Calculated properties

PBEsol run on Ni₂Pd₂Pt₅FeCoMn (Pm) finished: mean nearest-neighbour (NN) distance of iron for a coordination number of 12 = 2.633 angstrom, mean nearest-neighbour (NN) distance of platinum for a coordination number of 12 = 2.680 angstrom
PBEsol run on Zn₆RuFe (Cmcm) (remark: not the ground state) finished: mean nearest-neighbour (NN) distance of iron for a coordination number of 12 = 2.642 angstrom
PBEsol run on Ni₅Fe₃Ir₆ (Amm2) finished: mean nearest-neighbour (NN) distance of iron for a coordination number of 12 = 2.564 angstrom
r2SCAN run on Al₂Fe₅MnNb₄ (Amm2) finished: mean nearest-neighbour (NN) distance of iron for a coordination number of 12 = 2.661 angstrom
r2SCAN run on Pt₄Co₂Cu₂Fe (Cm) finished: mean nearest-neighbour (NN) distance of iron for a coordination number of 12 = 2.649 angstrom, mean nearest-neighbour (NN) distance of copper for a coordination number of 12 = 2.668 angstrom
PBEsol run on Ni6Mn5Fe (C2/m) (remark: doubtful) finished: mean nearest-neighbour (NN) distance of iron for a coordination number of 12 = 2.467 angstrom, mean nearest-neighbour (NN) distance of manganese for a coordination number of 12 = 2.475 angstrom
PBEsol run on Ni₂Co₅RuFe₂ (Cm) finished: mean nearest-neighbour (NN) distance of iron for a coordination number of 12 = 2.481 angstrom, mean nearest-neighbour (NN) distance of ruthenium for a coordination number of 12 = 2.507 angstrom
r2SCAN run on Co₄Ir₂Fe (Amm2) finished: mean nearest-neighbour (NN) distance of iron for a coordination number of 12 = 2.615 angstrom
r2SCAN run on Ni₁₂Co₅FeMn₂ (Pm) finished: mean nearest-neighbour (NN) distance of iron for a coordination number of 12 = 2.497 angstrom, mean nearest-neighbour (NN) distance of cobalt for a coordination number of 12 = 2.480 angstrom
PBEsol run on RuFe₂CrNb₂ (C2/m) finished: mean nearest-neighbour (NN) distance of iron for a coordination number of 12 = 2.626 angstrom, mean nearest-neighbour (NN) distance of ruthenium for a coordination number of 12 = 2.630 angstrom
PBEsol run on Sn₂Fe₅Mn (Amm2) finished: mean nearest-neighbour (NN) distance of iron for a coordination number of 12 = 2.643 angstrom
PBEsol run on Ni6MnFe5 (Cm) finished: mean nearest-neighbour (NN) distance of iron for a coordination number of 12 = 2.490 angstrom, mean nearest-neighbour (NN) distance of manganese for a coordination number of 12 = 2.496 angstrom
PBEsol run on CrFeCo4 (P-1) (remark: doubtful) finished: mean nearest-neighbour (NN) distance of iron for a coordination number of 12 = 2.433 angstrom